Computed values

With HSE, we obtain for the (1 0 3) surface of Na3Ca2BiO6 (Fddd) (terminated by O over Na3Ca2BiO4, from the bulk band edges) an E_vac − E_CBM of 2.65 eV. With r²SCAN, we obtain for the (1 0 1) surface of Pt5ZnAs (P4/mmm) (terminated by half a layer of Pt over Pt and Pt) an outward displacement of the outermost Pt atoms relative to the slab centre of -0.32 angstrom. With r²SCAN, we obtain for V_Ga[0] in ordered In0.25Ga1.75O3 (P-1) (Wyckoff position 2i (0.42, 0.41, 0.79), Ga-rich limit) an E_form of 9.18 eV. With r2SCAN+rVV10, we obtain for the (100) surface of Y6Ge2Te3S (C2/m) (ending in Y over GeTe) a surface energy of 0.84 J/m2. Calculations on a configurationally random alloy of LuNi0.25Rh0.75O3 (P21/c) with r2SCAN+U yield an average sphere-integrated spin moment magnitude per Ni atom of 1.63 μ_B and an average sphere-integrated spin moment magnitude per Rh atom of 0.15 μ_B. With r2SCAN with HSE06 band edges, we obtain for V_Li in Li5La5Si4N12 (P-4b2) (lattice site 8i, frac. coords [0.12, 0.29, 0.14]) (remark: further charges may be stable) an unpaired-spin count for q = 0 of 1 and an unpaired-spin count for q = -1 of 0.00. With r²SCAN, we obtain for the (0 1 0) surface of TiTa2O6 (P-1) (terminated by Ta over Ti2O6) a local moment on the titanium atoms nearest the surface of 0.01 μ_B. Calculations on the (001) surface of Ga4SnSb2Se (I-42m) (ending in half a plane of Ga over 2 Sb, from the bulk band edges) with r2SCAN+rVV10 yield an E_vac − E_CBM of 4.16 eV. Calculations on F_S in sulvanite (Cu3VS4) with r2SCAN with HSE06 band edges yield an unpaired-spin count for q = +1 of 0.00, an unpaired-spin count for q = 0 of 1 and an unpaired-spin count for q = -1 of 2. Calculations on a small hole polaron in monoclinic strontium metaniobate with r²SCAN yield a trapping energy of 0.84 eV, a height of the level above the top of the valence band of 2.17 eV, a distortion energy E_dist of 1.33 eV and a hopping activation energy E_a of 0.43 eV. Calculations on O vacancy in Ba3(PO4)2 (R-3m) (site 18h at 0.15 0.85 0.57) with DD-RSH-CAM (remark: further charges may be stable) yield a transition level ε(+2/0) measured from the VBM of 4.66 eV and a transition level ε(+2/0) measured down from the CBM of 4.39 eV. With HSE, we obtain for V_Bi in ErBi2O4Cl (P4/mmm) (remark: 4f levels left out) a transition level ε(0/−3) measured from the VBM of 1.19 eV and a transition level ε(0/−3) measured down from the CBM of 1.26 eV. With r2SCAN with HSE06 band edges, we obtain for V_N in Ba2MgC6O6N6 (R-3) (atomic chemical potentials pinned by the products of host decomposition) (remark: further charges may be stable) a midgap formation energy of 2.29 eV. Calculations on the Ge_S + S_Ge antisite pair in δ-germanium disulfide (charge: 0) with r2SCAN+rVV10 (remark: ends as another defect, in which an exchanged atom lies far from the site that it was given) yield a formation energy of a pair of neighbouring anti-site defects of 2.89 eV. Calculations on the (101) surface of La5Sn3O (I4/mcm) (ending in half a plane of La over Sn) with r²SCAN yield a surface energy of 0.90 J/m2. With r²SCAN, we obtain for chromium interstitial migration in zinc-blende gallium phosphide (F-43m) (singly positive, unpaired electrons: 5) an energy barrier for three-dimensional migration of 0.74 eV.